The reaction [CO2]H* + RuO4 → [CO2]ORuO2(OH)* at a full inhibitor layer of HCOOH (bound by HCOOH + OH* → CHO2* + H2O; 1.4 per nm²) on methylated a-SiO2 (SiOCH model) with 2.8 Si-CH3 and 1.4 OH per nm² (surface cell area 1.45 nm², p = 10 Pa) was studied in transition-state theory on rev-vdW-DF2//r²SCAN+rVV10 (remark: not checked against measurements; one patch of a glass that a learned potential made; the slab may have a lower form; with estimated vibrations), where its log10 of the net rate per site in s⁻¹, ignoring competing reactions (150 °C) equals -3.5, its log10 of the net rate per site in s⁻¹, ignoring competing reactions (250 °C) equals -2.7 and its log10 of the net rate per site in s⁻¹, ignoring competing reactions (350 °C) equals -2.3.
The reaction MoCl5 → MoCl4* + Cl* at a full inhibitor layer of p-toluidine (bound by toluidine → C7H8N* + ½ H2; 2.0 per nm²), less one molecule per cell, on clean tungsten (110) surface (surface cell area 1.48 nm², p = 10 Pa) was studied in transition-state theory on rev-vdW-DF2//r²SCAN+rVV10 (remark: not checked against measurements; from a constrained structure, not a true saddle; other bonds change too; the product can fall back, so it assumes a further step that takes 1 s; with estimated vibrations), where its log10 of the net rate per site in s⁻¹, ignoring competing reactions (250 °C) equals 1.4, its log10 of the net rate per site in s⁻¹, ignoring competing reactions (400 °C) equals 1.3 and its log10 of the net rate per site in s⁻¹, ignoring competing reactions (550 °C) equals 1.3.